Crystal  Symmetry  Functional  Enthalpy of formation [eV/atom]
orthorhombic In₂AlSb₃  #20  GGA-PBEsol  -0.09
orthorhombic Ta₅Ru₃  #65  PET-OMat-S (machine-learned potential)  -0.31
trigonal WVS₃Se  #156  r²SCAN+D3(BJ)  -0.96
monoclinic ZrTaVSi₆  #3  PET-OMAD-S (machine-learned potential)  -0.56